Calculations on Ca2PtTiO6 [P21/c] with r2SCAN+rVV10 yield a crystal density of 6.19 g cm⁻³, an E_compound − E_competing phases of 18 meV atom⁻¹ and a cohesive energy of 5.90 eV per atom.

Calculations on RhTi3Se6 [R-3] with r2SCAN yield a crystal density of 5.89 g cm⁻³, an E_compound − E_competing phases of 73 meV atom⁻¹, a cohesive energy of 4.57 eV per atom and a D(EF) of 0.63 per eV per atom.